First-principles data

SrNiF6 in P42/mcm by r2SCAN -> formation energy -2.7 eV/atom
SiSe3 in P2_1 by r2SCAN+rVV10 -> formation energy -0.3 eV/atom
ZnGa2As2 in R3m by r2SCAN+rVV10 -> formation energy -0.3 eV/atom
Ba2HfIrO6 in R-3m by r2SCAN -> formation energy -2.8 eV/atom
Nb3Rh2As2 in Pnma by r2SCAN+rVV10 -> formation energy -0.6 eV/atom
Y2BeSi3 in P6/mmm by r2SCAN -> formation energy -0.7 eV/atom
Ag2Mg2SiO5 in P2_1/m by r2SCAN -> formation energy -2.1 eV/atom
MgBeS2 in P3m1 by r2SCAN+rVV10 -> formation energy -1.4 eV/atom
Cr3MnB8 in R-3m by r2SCAN -> formation energy -0.3 eV/atom
SrY2NiO5 in Cmcm by r2SCAN+U -> formation energy -3.1 eV/atom
BaCaPd2O5 in P21/m by r2SCAN -> formation energy -1.7 eV/atom
ScVWO7 in P21/c by r2SCAN+rVV10 -> formation energy -2.8 eV/atom